First-principles data

| Crystal | Theory | Remark | Ru-Br distance to the leaving ligand in the reactant [Å] | Total Wiberg-Mayer bond order to the leaving ligand | Relaxed force constant of the bond that breaks [N/m] | Bader charge on the leaving ligand in the reactant [e] | Electronic dissociation energy to unrelaxed fragments [kJ/mol] |
|---|---|---|---|---|---|---|---|
| the gas-phase reaction RuBr2 → RuBr + Br | PBE0-D3(BJ) | spin-orbit coupling is treated only roughly | 2.371 | 0.84 | 208 | -0.47 | 361 |